First-principles data

- GeO2 in Fddd: r²SCAN energy separation ΔE to the next valence band 0.00 eV